Calculated properties

- melt-quenched amorphous InGaZnO4 (quench rate 3 K/ps), Zn atom (bonded to 4 O; 1.87 Å from the defect) at an O vacancy (charge 0; the missing O was bonded to 1 Ga and 2 Zn; nearest metals Ga at 1.4 Å, Zn at 1.8 Å, Zn at 1.9 Å, Ga at 2.9 Å and Ga at 3.0 Å): r2SCAN (remark: such values missed their lab check; a learned potential made the glass) quadrupole coupling C_Q of ⁶⁷Zn -12.2 MHz, field-gradient asymmetry η 0.51